First-principles data

Crystal, Symmetry, Theory, Volume per atom [Å³ per atom]
orthorhombic La2S2HF, No. 51, DFT (r2SCAN), 19.0